compound & space group & theory & frequency of the lowest Γ-point optical mode (negative values denote imaginary frequencies) [1/cm] \\
\hline
Ga4HgP4Se & R3m, No. 160 & GGA-PBEsol & 23.27 \\
TaNi2In & Fm-3m & PET-OMat-S (machine-learned potential) & 132.8 \\